When neutral palladium on the barium site in BaPd₄Bi₂ (No. 136) (28-atom supercell) is calculated with v2-sregTM, the density of states within about 0.4 eV of the Fermi energy is 0.580 states/eV per atom.
When a neutral As-on-Ag antisite in Li2CaAg2As2 (R-3m) (28-atom cell) is calculated with LAK, the density of states within about 0.4 eV of the Fermi energy is 0.067 states/eV per atom.